{"compound": "tetragonal magnesium carbodiimide", "space_group": "I4̄2d", "method": "GGA-PBEsol", "atomic volume [Å³ per atom]": 13.9}
{"compound": "tetragonal ordered Mn₂FeGe₀.₅Si₀.₅", "space_group": "P4̄m2", "system": "Ga-for-Ge substitution, 1 out of 4", "method": "GGA-PBEsol", "remark": "doubtful", "lattice constant a [Å]": 3.945, "c [Å]": 5.595, "mean dopant-site bond length (CN = 8) [Å]": 2.449, "relative variation of the volume per atom [%]": 0.152}